stannite CdCu2GeTe4 was studied in r²SCAN, where its net magnetization equals 0.00 μB/atom.
triclinic Al2Mg7O10 (No. 2) was studied in r2SCANh, where its net magnetization equals 0.00 μB/atom.
LuPt2B (P6222) was studied in GGA-PBEsol, where its net magnetization equals 0.00 μB/atom.
Within r2SCAN+U, orthorhombic AlMnLiO4 (No. 74) is found to have a net magnetization of 0.00 μB/atom.
tetragonal magnesium germanium phosphide (No. 92) was studied in r2SCAN+rVV10, where its net magnetization equals 0.00 μB/atom.
Within r²SCAN, tetragonal cesium periodate (No. 88) is found to have a net magnetization of 0.00 μB/atom.
Within r2SCAN+rVV10, VPS3 (C2/m) is found to have a net magnetization of 0.00 μB/atom.
hexagonal Be4GdB (No. 191) was studied in r²SCAN, where its net magnetization equals 0.00 μB/atom.